First-principles data

## BaZn2Si in Pmmn
DFT-PBEsol results
lowest zone-centre optic mode frequency (negative when imaginary): 70.72 cm-1

## C5H8N4O4 in Cc
r²SCAN+D3(BJ) results
lowest zone-centre optic mode frequency (negative when imaginary): 62.75 cm-1

## Cu2CdSiSe4 in I-42m
SevenNet-0 (machine-learned potential) results
lowest zone-centre optic mode frequency (negative when imaginary): 41.87 cm-1

## SrTiB4 in P6/mmm
MACE-MPA-0 (machine-learned potential) results
lowest zone-centre optic mode frequency (negative when imaginary): 124.6 cm-1

## Ni2AgAl5 in P2
SevenNet-l3i5 (machine-learned potential) results
lowest zone-centre optic mode frequency (negative when imaginary): 34.94 cm-1

## Sc3RuIr2Ga3 in P-62m
SevenNet-l3i5 (machine-learned potential) results
lowest zone-centre optic mode frequency (negative when imaginary): 60.93 cm-1

## Nb2VW in P4/mmm
DFT-PBEsol results
lowest zone-centre optic mode frequency (negative when imaginary): 127.9 cm-1

## IrCu in I41/amd
SevenNet-0 (machine-learned potential) results
lowest zone-centre optic mode frequency (negative when imaginary): 129.6 cm-1

## IrCu6 in R-3m
SevenNet-l3i5 (machine-learned potential) results
lowest zone-centre optic mode frequency (negative when imaginary): 36.97 cm-1

## CrV3 in P4/nmm
DFT (r2SCAN) results
lowest zone-centre optic mode frequency (negative when imaginary): 55.24 cm-1

## PtCuGaIn in F-43m
MACE-MPA-0 (machine-learned potential) results
lowest zone-centre optic mode frequency (negative when imaginary): 45.74 cm-1

## Mg2Hg5S5Se2 in Cm
PET-OMat-S (machine-learned potential) results
lowest zone-centre optic mode frequency (negative when imaginary): 20.57 cm-1

## LaHfNbO6 in P312
DFT-PBEsol results
lowest zone-centre optic mode frequency (negative when imaginary): 65.82 cm-1
mean electronic dielectric constant ε∞: 4.693
direction-averaged n(0): 2.166
Δn (ne − no): -0.194

## HfZrNbSb in I4/mmm
DFT-PBEsol results
lowest zone-centre optic mode frequency (negative when imaginary): 82.23 cm-1

## Rb3CrH6 in Fm-3m
DFT-PBEsol results
lowest zone-centre optic mode frequency (negative when imaginary): 70.07 cm-1

## CsBiTe2 in R3m
DFT-PBEsol results
lowest zone-centre optic mode frequency (negative when imaginary): 44.99 cm-1